Simulation summary

CH3 on partially silylated alpha-cristobalite SiO2(101) with 2.4 OSiMe3 and 2.4 OH per nm², coverage 0.61 per nm², reacted: CH4 (with H from the surface, unbound) / ωB97M-V//r2SCAN+rVV10 (remark: not checked against measurements; one of several forms of this termination; other products may be lower) / reaction energy for chemisorption from the gas, with reaction at the surface (negative = exothermic): -0.42 eV